Calculations on a heterobilayer of PtS2 stacked on polar α-In2Se3 (2×2 on √3×√3 cells, rotated by 30°, the polar layer strained to fit, as the polar layer's dipole switches from away from PtS2 to toward it) with rev-vdW-DF2 with spin-orbit coupling (remark: not checked against measurements) yield a change in the average electrostatic potential at the PtS2 atoms relative to that at the polar-layer atoms of 1.054 V.